Calculations on Ag$_5$Au$_3$ (P2/m) with r²SCAN yield an Au-site bond distance averaged over the first neighbor shell of 2.906 Å.